First-principles data

G0W0@ωB97X-D3(BJ)//ωB97X-D3(BJ) run on gaseous TaCl4(OAc), name: (acetato)tetrachlorotantalum (remark: not checked against measurements) finished: electron binding energy of occupied level 7, numbered downward from the highest with degenerate levels taken together = 12.5 eV, electron binding energy of occupied level 8, numbered downward from the highest with degenerate levels taken together = 13.1 eV, electron binding energy of occupied level 9, numbered downward from the highest with degenerate levels taken together = 13.1 eV, electron binding energy of occupied level 10, numbered downward from the highest with degenerate levels taken together = 13.2 eV, electron binding energy of occupied level 11, numbered downward from the highest with degenerate levels taken together = 13.8 eV, electron binding energy of occupied level 12, numbered downward from the highest with degenerate levels taken together = 14.0 eV
G0W0@ωB97X-D3(BJ)//ωB97X-D3(BJ) run on gaseous WO(OH), name: hydroxooxotungsten (remark: not checked against measurements) finished: electron binding energy of occupied level 7, numbered downward from the highest with degenerate levels taken together = 13.3 eV, electron binding energy of occupied level 8, numbered downward from the highest with degenerate levels taken together = 13.6 eV, electron binding energy of occupied level 9, numbered downward from the highest with degenerate levels taken together = 18.0 eV, electron binding energy of occupied level 10, numbered downward from the highest with degenerate levels taken together = 27.8 eV, electron binding energy of occupied level 11, numbered downward from the highest with degenerate levels taken together = 31.1 eV
G0W0@ωB97X-D3(BJ)//ωB97X-D3(BJ) run on gaseous IrCl2(NH2), name: amidodichloroiridium (remark: not checked against measurements) finished: electron binding energy of occupied level 7, numbered downward from the highest with degenerate levels taken together = 12.6 eV, electron binding energy of occupied level 8, numbered downward from the highest with degenerate levels taken together = 14.3 eV, electron binding energy of occupied level 9, numbered downward from the highest with degenerate levels taken together = 14.3 eV, electron binding energy of occupied level 10, numbered downward from the highest with degenerate levels taken together = 16.6 eV, electron binding energy of occupied level 11, numbered downward from the highest with degenerate levels taken together = 18.6 eV, electron binding energy of occupied level 12, numbered downward from the highest with degenerate levels taken together = 24.8 eV
G0W0@ωB97X-D3(BJ)//ωB97X-D3(BJ) run on gaseous ZrCp(NH2)2, name: diamido(cyclopentadienyl)zirconium (remark: not checked against measurements) finished: electron binding energy of occupied level 7, numbered downward from the highest with degenerate levels taken together = 13.4 eV, electron binding energy of occupied level 8, numbered downward from the highest with degenerate levels taken together = 13.8 eV, electron binding energy of occupied level 9, numbered downward from the highest with degenerate levels taken together = 15.6 eV, electron binding energy of occupied level 10, numbered downward from the highest with degenerate levels taken together = 17.5 eV, electron binding energy of occupied level 11, numbered downward from the highest with degenerate levels taken together = 18.0 eV, electron binding energy of occupied level 12, numbered downward from the highest with degenerate levels taken together = 22.5 eV
G0W0@ωB97X-D3(BJ)//ωB97X-D3(BJ) run on gaseous V(O)Me, name: methyloxovanadium (remark: not checked against measurements) finished: electron binding energy of occupied level 7, numbered downward from the highest with degenerate levels taken together = 13.4 eV, electron binding energy of occupied level 8, numbered downward from the highest with degenerate levels taken together = 13.4 eV, electron binding energy of occupied level 9, numbered downward from the highest with degenerate levels taken together = 21.2 eV, electron binding energy of occupied level 10, numbered downward from the highest with degenerate levels taken together = 27.0 eV
G0W0@ωB97X-D3(BJ)//ωB97X-D3(BJ) run on gaseous TiCl2(OMe)2, name: dichlorodimethoxotitanium (remark: not checked against measurements) finished: electron binding energy of occupied level 7, numbered downward from the highest with degenerate levels taken together = 12.8 eV, electron binding energy of occupied level 8, numbered downward from the highest with degenerate levels taken together = 15.9 eV, electron binding energy of occupied level 9, numbered downward from the highest with degenerate levels taken together = 16.2 eV, electron binding energy of occupied level 10, numbered downward from the highest with degenerate levels taken together = 16.3 eV, electron binding energy of occupied level 11, numbered downward from the highest with degenerate levels taken together = 22.7 eV, electron binding energy of occupied level 12, numbered downward from the highest with degenerate levels taken together = 23.9 eV
G0W0@ωB97X-D3(BJ)//ωB97X-D3(BJ) run on gaseous HSCH2CH2SH, name: 1,2-ethanedithiol finished: electron binding energy of occupied level 7, numbered downward from the highest with degenerate levels taken together = 15.6 eV, electron binding energy of occupied level 8, numbered downward from the highest with degenerate levels taken together = 16.7 eV, electron binding energy of occupied level 9, numbered downward from the highest with degenerate levels taken together = 19.8 eV
G0W0@ωB97X-D3(BJ)//ωB97X-D3(BJ) run on gaseous WO2(NH2)2, name: diamidodioxotungsten (remark: not checked against measurements) finished: electron binding energy of occupied level 7, numbered downward from the highest with degenerate levels taken together = 13.7 eV, electron binding energy of occupied level 8, numbered downward from the highest with degenerate levels taken together = 15.1 eV, electron binding energy of occupied level 9, numbered downward from the highest with degenerate levels taken together = 17.5 eV, electron binding energy of occupied level 10, numbered downward from the highest with degenerate levels taken together = 27.0 eV, electron binding energy of occupied level 11, numbered downward from the highest with degenerate levels taken together = 27.5 eV, electron binding energy of occupied level 12, numbered downward from the highest with degenerate levels taken together = 28.1 eV
G0W0@ωB97X-D3(BJ)//ωB97X-D3(BJ) run on gaseous Cr(acac)3, name: tris(acetylacetonato)chromium (remark: not checked against measurements) finished: electron binding energy of occupied level 7, numbered downward from the highest with degenerate levels taken together = 9.9 eV, electron binding energy of occupied level 8, numbered downward from the highest with degenerate levels taken together = 10.7 eV, electron binding energy of occupied level 9, numbered downward from the highest with degenerate levels taken together = 10.9 eV, electron binding energy of occupied level 10, numbered downward from the highest with degenerate levels taken together = 11.0 eV, electron binding energy of occupied level 11, numbered downward from the highest with degenerate levels taken together = 11.9 eV, electron binding energy of occupied level 12, numbered downward from the highest with degenerate levels taken together = 12.4 eV
G0W0@ωB97X-D3(BJ)//ωB97X-D3(BJ) run on gaseous ReMe, name: methylrhenium (remark: not checked against measurements) finished: electron binding energy of occupied level 7, numbered downward from the highest with degenerate levels taken together = 22.0 eV
G0W0@ωB97X-D3(BJ)//ωB97X-D3(BJ) run on gaseous FeOCl2, name: dichlorooxoiron (remark: not checked against measurements) finished: electron binding energy of occupied level 7, numbered downward from the highest with degenerate levels taken together = 12.5 eV, electron binding energy of occupied level 8, numbered downward from the highest with degenerate levels taken together = 12.6 eV, electron binding energy of occupied level 9, numbered downward from the highest with degenerate levels taken together = 12.6 eV, electron binding energy of occupied level 10, numbered downward from the highest with degenerate levels taken together = 13.2 eV, electron binding energy of occupied level 11, numbered downward from the highest with degenerate levels taken together = 13.2 eV, electron binding energy of occupied level 12, numbered downward from the highest with degenerate levels taken together = 13.3 eV
G0W0@ωB97X-D3(BJ)//ωB97X-D3(BJ) run on gaseous NbCl4(OiPr), name: tetrachloro(isopropoxo)niobium (remark: not checked against measurements) finished: electron binding energy of occupied level 7, numbered downward from the highest with degenerate levels taken together = 13.3 eV, electron binding energy of occupied level 8, numbered downward from the highest with degenerate levels taken together = 13.7 eV, electron binding energy of occupied level 9, numbered downward from the highest with degenerate levels taken together = 13.8 eV, electron binding energy of occupied level 10, numbered downward from the highest with degenerate levels taken together = 14.4 eV, electron binding energy of occupied level 11, numbered downward from the highest with degenerate levels taken together = 14.5 eV, electron binding energy of occupied level 12, numbered downward from the highest with degenerate levels taken together = 14.5 eV
G0W0@ωB97X-D3(BJ)//ωB97X-D3(BJ) run on gaseous NiCl2(AsH3), name: (arsine)dichloronickel (remark: not checked against measurements) finished: electron binding energy of occupied level 7, numbered downward from the highest with degenerate levels taken together = 11.3 eV, electron binding energy of occupied level 8, numbered downward from the highest with degenerate levels taken together = 11.4 eV, electron binding energy of occupied level 9, numbered downward from the highest with degenerate levels taken together = 11.4 eV, electron binding energy of occupied level 10, numbered downward from the highest with degenerate levels taken together = 11.7 eV, electron binding energy of occupied level 11, numbered downward from the highest with degenerate levels taken together = 12.0 eV, electron binding energy of occupied level 12, numbered downward from the highest with degenerate levels taken together = 12.0 eV
G0W0@ωB97X-D3(BJ)//ωB97X-D3(BJ) run on gaseous MoBr(CO)4, name: bromotetracarbonylmolybdenum (remark: not checked against measurements) finished: electron binding energy of occupied level 7, numbered downward from the highest with degenerate levels taken together = 10.4 eV, electron binding energy of occupied level 8, numbered downward from the highest with degenerate levels taken together = 10.8 eV, electron binding energy of occupied level 9, numbered downward from the highest with degenerate levels taken together = 11.3 eV, electron binding energy of occupied level 10, numbered downward from the highest with degenerate levels taken together = 11.5 eV, electron binding energy of occupied level 11, numbered downward from the highest with degenerate levels taken together = 14.6 eV, electron binding energy of occupied level 12, numbered downward from the highest with degenerate levels taken together = 15.4 eV
G0W0@ωB97X-D3(BJ)//ωB97X-D3(BJ) run on gaseous Fe(CO)4(OH2), name: aquatetracarbonyliron (remark: not checked against measurements) finished: electron binding energy of occupied level 7, numbered downward from the highest with degenerate levels taken together = 16.0 eV, electron binding energy of occupied level 8, numbered downward from the highest with degenerate levels taken together = 16.3 eV, electron binding energy of occupied level 9, numbered downward from the highest with degenerate levels taken together = 17.0 eV, electron binding energy of occupied level 10, numbered downward from the highest with degenerate levels taken together = 18.5 eV, electron binding energy of occupied level 11, numbered downward from the highest with degenerate levels taken together = 19.3 eV, electron binding energy of occupied level 12, numbered downward from the highest with degenerate levels taken together = 20.6 eV
G0W0@ωB97X-D3(BJ)//ωB97X-D3(BJ) run on gaseous Ti(GeH3)(NMe2)3, name: tris(dimethylamido)(germyl)titanium (remark: not checked against measurements) finished: electron binding energy of occupied level 7, numbered downward from the highest with degenerate levels taken together = 14.0 eV, electron binding energy of occupied level 8, numbered downward from the highest with degenerate levels taken together = 15.1 eV, electron binding energy of occupied level 9, numbered downward from the highest with degenerate levels taken together = 15.4 eV, electron binding energy of occupied level 10, numbered downward from the highest with degenerate levels taken together = 15.7 eV, electron binding energy of occupied level 11, numbered downward from the highest with degenerate levels taken together = 16.1 eV, electron binding energy of occupied level 12, numbered downward from the highest with degenerate levels taken together = 16.8 eV
G0W0@ωB97X-D3(BJ)//ωB97X-D3(BJ) run on gaseous InF(OH), name: fluoro(hydroxo)indium (remark: not checked against measurements) finished: electron binding energy of occupied level 7, numbered downward from the highest with degenerate levels taken together = 14.5 eV, electron binding energy of occupied level 8, numbered downward from the highest with degenerate levels taken together = 16.3 eV, electron binding energy of occupied level 9, numbered downward from the highest with degenerate levels taken together = 25.4 eV, electron binding energy of occupied level 10, numbered downward from the highest with degenerate levels taken together = 25.7 eV, electron binding energy of occupied level 11, numbered downward from the highest with degenerate levels taken together = 30.2 eV, electron binding energy of occupied level 12, numbered downward from the highest with degenerate levels taken together = 34.3 eV
G0W0@ωB97X-D3(BJ)//ωB97X-D3(BJ) run on gaseous HfOBr, name: bromooxohafnium (remark: not checked against measurements) finished: electron binding energy of occupied level 7, numbered downward from the highest with degenerate levels taken together = 23.5 eV, electron binding energy of occupied level 8, numbered downward from the highest with degenerate levels taken together = 26.5 eV
G0W0@ωB97X-D3(BJ)//ωB97X-D3(BJ) run on gaseous GeFCl3, name: trichlorofluorogermane (remark: not checked against measurements) finished: electron binding energy of occupied level 7, numbered downward from the highest with degenerate levels taken together = 25.9 eV, electron binding energy of occupied level 8, numbered downward from the highest with degenerate levels taken together = 27.1 eV, electron binding energy of occupied level 9, numbered downward from the highest with degenerate levels taken together = 37.0 eV
G0W0@ωB97X-D3(BJ)//ωB97X-D3(BJ) run on gaseous Ru(C2H4)(CO)3, name: tricarbonyl(ethylene)ruthenium (remark: not checked against measurements) finished: electron binding energy of occupied level 7, numbered downward from the highest with degenerate levels taken together = 14.7 eV, electron binding energy of occupied level 8, numbered downward from the highest with degenerate levels taken together = 14.8 eV, electron binding energy of occupied level 9, numbered downward from the highest with degenerate levels taken together = 15.4 eV, electron binding energy of occupied level 10, numbered downward from the highest with degenerate levels taken together = 15.9 eV, electron binding energy of occupied level 11, numbered downward from the highest with degenerate levels taken together = 16.6 eV, electron binding energy of occupied level 12, numbered downward from the highest with degenerate levels taken together = 18.6 eV
G0W0@ωB97X-D3(BJ)//ωB97X-D3(BJ) run on gaseous HfOF2, name: difluorooxohafnium (remark: not checked against measurements) finished: electron binding energy of occupied level 7, numbered downward from the highest with degenerate levels taken together = 15.9 eV, electron binding energy of occupied level 8, numbered downward from the highest with degenerate levels taken together = 26.6 eV, electron binding energy of occupied level 9, numbered downward from the highest with degenerate levels taken together = 35.7 eV
G0W0@ωB97X-D3(BJ)//ωB97X-D3(BJ) run on gaseous 1,3-C4H6, name: 1,3-butadiene finished: electron binding energy of occupied level 7, numbered downward from the highest with degenerate levels taken together = 16.2 eV, electron binding energy of occupied level 8, numbered downward from the highest with degenerate levels taken together = 18.7 eV, electron binding energy of occupied level 9, numbered downward from the highest with degenerate levels taken together = 20.0 eV
G0W0@ωB97X-D3(BJ)//ωB97X-D3(BJ) run on gaseous CuF(vtms), name: fluoro(vinyltrimethylsilane)copper (remark: not checked against measurements) finished: electron binding energy of occupied level 7, numbered downward from the highest with degenerate levels taken together = 11.4 eV, electron binding energy of occupied level 8, numbered downward from the highest with degenerate levels taken together = 11.6 eV, electron binding energy of occupied level 9, numbered downward from the highest with degenerate levels taken together = 12.0 eV, electron binding energy of occupied level 10, numbered downward from the highest with degenerate levels taken together = 12.0 eV, electron binding energy of occupied level 11, numbered downward from the highest with degenerate levels taken together = 12.2 eV, electron binding energy of occupied level 12, numbered downward from the highest with degenerate levels taken together = 13.3 eV
G0W0@ωB97X-D3(BJ)//ωB97X-D3(BJ) run on gaseous ZrCl3(OPh), name: trichloro(phenoxo)zirconium (remark: not checked against measurements) finished: electron binding energy of occupied level 7, numbered downward from the highest with degenerate levels taken together = 12.4 eV, electron binding energy of occupied level 8, numbered downward from the highest with degenerate levels taken together = 12.7 eV, electron binding energy of occupied level 9, numbered downward from the highest with degenerate levels taken together = 13.0 eV, electron binding energy of occupied level 10, numbered downward from the highest with degenerate levels taken together = 13.2 eV, electron binding energy of occupied level 11, numbered downward from the highest with degenerate levels taken together = 13.3 eV, electron binding energy of occupied level 12, numbered downward from the highest with degenerate levels taken together = 13.4 eV